crystal	case	functional	remark	ionization potential [eV]
HfW2S3Se3	sheet, +1.5% biaxial strain in its plane	HSE06@PBE	-	5.9
GeSe	two-dimensional crystal, isotropic in-plane strain of +1.5%	DFT (PBEsol)	-	4.5
WS2	two-dimensional crystal, uniaxial strain of +3% parallel to the shortest primitive vector	DFT (PBE)	-	5.6
ZrSnS4	two-dimensional crystal	hybrid DFT (HSE06)	-	7.2
ordered Hf0.5Zr0.5Se2	two-dimensional crystal, uniaxial strain of -3% parallel to the shortest primitive vector	DFT (PBEsol)	-	5.3
GeSb2Se4	two-dimensional crystal	SCAN	doubtful	4.9
WSSe	two-dimensional crystal	HSE03	doubtful	5.4
ordered W0.5Mo0.5S2	two-dimensional crystal, uniaxially strained by +2% along a shortest lattice vector, transverse dimensions unchanged	DFT (PBEsol)	-	5.8
GeBi2SeTe3	two-dimensional crystal	HSE06@PBE	doubtful	4.7
PtSe2	two-dimensional crystal	HSE06@PBE	-	6.1
ordered W0.5Mo0.5Se2	two-dimensional crystal	SCAN	-	5.4
Bi3AsSeSTe4	two-dimensional crystal, in the Bi3SbSeSTe4 lattice	DFT (PBEsol)	doubtful	5.3
HSnPSe3	two-dimensional crystal	DFT (PBEsol)	-	5.3
BiSbTe3	sheet	DFT (PBE)	-	5.2
In5GaTe2Se4	two-dimensional crystal, isotropic in-plane strain of -1.5%	LAK	doubtful	5.6
ZrPtS4	two-dimensional crystal	DFT (r2SCAN)	-	6.4